Calculated properties

When a pair made of a substitutional Zn dopant and a substitutional N dopant in Si (net spin 1 μB at charge 0 and 0 μB at charge -1) is calculated with DFT-HSE06 (remark: such values missed their lab check), the effective phonon energy ħΩ in charge state 0, along the 0/-1 configuration coordinate is 12 meV, the Franck–Condon relaxation energy in charge state -1 after a vertical transition from charge state 0 is 0.20 eV, the Huang-Rhys parameter for charge state -1, from the relaxed geometry of charge state 0 is 14, the effective phonon energy ħΩ in charge state -1, along the 0/-1 configuration coordinate is 14 meV and the free-to-bound emission linewidth at 0 K (electron capture in charge state 0) is 0.12 eV.

When a pair made of N in an interstitial position and N substituting for C in 4H-SiC (on the hexagonal site of C, net spin 1 μB at charge +1 and 0 μB at charge 0, in a metastable form at charge +1) is calculated with DFT-r2SCAN (remark: one charge would lose its carrier to a band; such values missed their lab check), the effective phonon energy ħΩ in charge state +1, along the +1/0 configuration coordinate is 59 meV, the Franck–Condon relaxation energy in charge state 0 after a vertical transition from charge state +1 is 0.47 eV, the Huang-Rhys parameter for charge state 0, from the relaxed geometry of charge state +1 is 6.5, the effective phonon energy ħΩ in charge state 0, along the +1/0 configuration coordinate is 66 meV and the free-to-bound emission linewidth at 0 K (electron capture in charge state +1) is 0.45 eV.

We ran DFT-r2SCAN on Sr substituting for Zr in m-ZrO₂ (net spin 1 μB at charge +1 and 0 μB at charge 0) (remark: the same atoms are lower as another defect; such values missed their lab check) and found that its effective phonon energy ħΩ in charge state +1, along the +1/0 configuration coordinate is 24 meV, its Franck–Condon relaxation energy in charge state 0 after a vertical transition from charge state +1 is 1.19 eV, its Huang-Rhys parameter for charge state 0, from the relaxed geometry of charge state +1 is 33, its effective phonon energy ħΩ in charge state 0, along the +1/0 configuration coordinate is 30 meV and its free-to-bound emission linewidth at 0 K (electron capture in charge state +1) is 0.52 eV.

When a pair made of F in an interstitial position and Al substituting for Ga in ZnGaInO₄ (P2/m, No. 10) (with its cations ordered, net spin 1 μB at charge 0 and 0 μB at charge -1) is calculated with DFT-r2SCAN (remark: such values missed their lab check), the effective phonon energy ħΩ in charge state 0, along the 0/-1 configuration coordinate is 23 meV, the Franck–Condon relaxation energy in charge state -1 after a vertical transition from charge state 0 is 0.48 eV, the Huang-Rhys parameter for charge state -1, from the relaxed geometry of charge state 0 is 12, the effective phonon energy ħΩ in charge state -1, along the 0/-1 configuration coordinate is 27 meV and the free-to-bound emission linewidth at 0 K (electron capture in charge state 0) is 0.37 eV.